Crystal; Symmetry; Case; Theory; Result; measured
LiI; P63/mmc; -; RS-DDH; calculated E_g^dir 5.962 eV; LiI (NaCl structure, Fm-3m): band gap 6.1 eV
GaYSc5N7; R3m; -; DFT (PBEsol); cell volume per atom 11 Å^3/atom; -
Ni3RuY4; I4/mmm; I4/mmm configuration, 42% heteroatomic pairs; r2SCAN+rVV10; calculated energy band gap 0.0 eV; -
GaAlAu2O4; R-3m; -; HISS; calculated E_g^dir 2.861 eV; -